Calculated properties

## InGaZnO4 (amorphous, low density, 4.75 g/cm³), O atom (bonded to 3 In and 1 Zn; 2.72 Å from the defect) at an O vacancy (charge 0; the missing O was bonded to 1 In, 2 Ga and 1 Zn; nearest metals Ga at 1.6 Å, In at 2.1 Å, Ga at 2.2 Å, Zn at 2.5 Å and Ga at 2.9 Å)
LAK on r²SCAN geometries results
remark: such values missed their lab check; a learned potential made the glass
¹⁷O quadrupole coupling constant (C_Q): 1.68 MHz